When PuMgBe2H8 in P-3 is calculated with r2SCAN meta-GGA, the calculated insulating-spin bandgap is 4.90 eV.

We ran r2SCAN+U on Mn2Sn(PO4)3 in R-3c and found that its calculated insulating-spin bandgap is 3.34 eV.

We ran r2SCAN meta-GGA on Cu2CdMnS4 in I-42m and found that its calculated insulating-spin bandgap is 2.05 eV.

When NiICl4 in C2/c is calculated with r2SCAN+U+rVV10, the calculated insulating-spin bandgap is 2.16 eV.

When SrLaMnO4 in I4mm is calculated with r2SCAN+U, the calculated insulating-spin bandgap is 3.72 eV.

When Cs2BaZn3F12 in R-3m is calculated with r2SCAN meta-GGA, the calculated insulating-spin bandgap is 6.77 eV.

We ran r2SCAN+U on Li4V2(HPO4)3(PO4) in P1 and found that its calculated insulating-spin bandgap is 5.63 eV.

We ran r2SCAN meta-GGA on Ba8Si6Bi in Pbcn and found that its calculated insulating-spin bandgap is 0.48 eV.